Computed values

Q: What does DFT-HSE06 give for MgZn3Hg2Te6 (space group #5)?
A: The crystal density is 6.047 g/cm^3, the mean NN distance is 2.706 Å, the lattice constant a is 6.306 Å, the lattice constant b is 19.11 Å, the cell parameter along the c axis is 6.324 Å and the cell angle beta (conventional cell) is 90.02 degrees.

Q: What does DFT-HSE06 give for Ba2CdAs2 (space group Ibam)?
A: The crystal density is 5.441 g/cm^3, the mean NN distance is 2.999 Å, the lattice constant a is 7.210 Å, the lattice constant b is 13.51 Å, the cell parameter along the c axis is 6.729 Å and the Cd-site bond length averaged over the 4 nearest neighbours is 2.763 Å.

Q: What does r2SCAN+D3(BJ) give for perchloronaphthalene (space group #14)?
A: The crystal density is 2.061 g/cm^3, the mean NN distance is 1.536 Å, the lattice constant a is 10.94 Å, the lattice constant b is 6.220 Å, the cell parameter along the c axis is 10.79 Å and the cell angle beta (conventional cell) is 117.7 degrees.

Q: What does DFT-r2SCAN give for MgLa3O (space group Pm-3m) (-1% uniaxial strain along [001])?
A: The crystal density is 5.672 g/cm^3, the mean NN distance is 2.763 Å, the minimum first-shell coordination distance d_min of Mg is 3.609 Å, the longest Mg bond length in the first coordination shell is 3.632 Å and the average lateral strain is 0.261 %.